Simulation summary

Formula	Space group	Functional	net magnetic moment μ [μ_B/atom]
triclinic Ta₃V₅O₁₅	P1̄	r2SCAN+U	0.43
hexagonal SrAuHg₄	P6̄	DFT (r2SCAN)	0.00
tetragonal NaRhPdSb	P4/nmm	DFT (PBEsol)	0.00
monoclinic Ni₅SiO₈	C2/m	r2SCAN+U	0.00
Sr4TaO6	I4/mcm	DFT (r2SCAN)	0.00
trigonal Mg₅N₂S₂	P3̄m1	r2SCAN+rVV10	0.00
VOF4	P21/m	r2SCAN+U+rVV10	0.00
hexagonal Rb₂W₃Mo₃Te₃Se₃	P6̄	DFT (r2SCAN)	0.00
monoclinic SrLaVO₅	P2₁/c	DFT (r2SCAN)	0.00
orthorhombic Ti₃Nb₂B₂	Cmmm	DFT (r2SCAN)	0.00
MnCoP8	P-1	DFT (r2SCAN)	0.00
rhombohedral HfTa₂C₂	R3̄m	DFT (r2SCAN)	0.00